Simulation summary

| Compound | Case | Theory | Remark | EB(Mo 3d5/2) (EF = 0, calibrated to one experimental line) [eV] | Mo 3d5/2 chemical shift referenced to the substrate's own Mo 3d5/2 line [eV] |
|---|---|---|---|---|---|
| bare (110)-oriented molybdenum surface | surface Mo atom (bonded to 10 Mo, and to O of the adsorbate; 0.1 Å above the adsorbate-free surface's top heavy atom) beside intact adsorbed SiMe3(OH), adsorption density 0.89 nm⁻² | PBEsol ΔSCF on r2SCAN+rVV10 geometries | its lab check passed, but had no case like this | 227.90 | 0.01 |